Ba3 Nb2 O18 P4 (P-1), Ti substituting for Nb (Ti(Nb)) by r2SCAN with HSE06 band edges -> transition level above valence band (0/-1) 1.54 eV, transition level below conduction band (0/-1) 3.35 eV
As1 Ir1 Sb1 (P2₁/c), vacancy on the Sb sublattice (V(Sb)) by HSE06 -> transition level above valence band (+1/0) 0.39 eV, transition level below conduction band (+1/0) 0.89 eV, transition level above valence band (0/-1) 0.57 eV, transition level below conduction band (0/-1) 0.71 eV
Cd1 Cu2 Ge1 Se3 Te1 (Cm), F substituting for Se (F(Se)), 2a site at (0.89, 0, 0.75) by HSE06 -> transition level above valence band (+1/-1) 0.59 eV, transition level below conduction band (+1/-1) 0.21 eV
4H-aluminum nitride, N self-interstitial (Nᵢ) by r2SCAN with HSE06 band edges (remark: further charges may be stable) -> transition level above valence band (+3/+2) 0.23 eV